Calculated properties

| Formula | Symmetry | Case | Theory | Result |
|---|---|---|---|---|
| HfWB | P3m1 | - | r2SCAN meta-GGA | calculated band-gap energy 0.0 eV |
| ordered W₀.₅Mo₀.₅SSe | P6̄m2 | uniaxially strained by -0.75% along [11̄00] | PBE+D3(BJ) | atomic volume 18 Å³/atom |